DFT results

InGaAs2 [Aem2] by HSE06 → theoretical energy band gap 0.8 eV; vs observed: Ga0.5In0.5As (alloy): band gap 0.8 eV (polycrystal, 100 K, direct, n = 5e16 to 2.5e18 cm-3, photoconductivity)
Ru-Rh compound Ru3Rh [No. 187], -1% biaxial strain in the (0001) plane by GGA-PBEsol → theoretical energy band gap 0.0 eV
Al3As2Sb [No. 44], +2.25% shear strain between [100] and [001] by B3LYP → theoretical energy band gap 2.5 eV
HfW4C5 (hafnium tungsten carbide) [No. 166], on the lattice of HfTa4C5 by GGA-PBEsol → theoretical energy band gap 0.0 eV
orthorhombic barium bromide by GGA-PBEsol → theoretical energy band gap 4.4 eV
cuprostibite (dicopper antimonide), -0.5% uniaxial strain along [110] by AM05 → theoretical energy band gap 0.0 eV; vs observed: unstrained Cu2Sb (P4/nmm): band gap 0 eV (a metal, no gap)
CaF2 [Pmc21], +1.12% shear strain between [100] and [010] by HSE06@PBE → theoretical energy band gap 8.6 eV; vs observed: unstrained CaF2 (Fm-3m): band gap 12.1 eV (bulk)
Li6SbBi [No. 166], -0.5% biaxial strain in the (0001) plane by HSE06@PBE → theoretical energy band gap 1.0 eV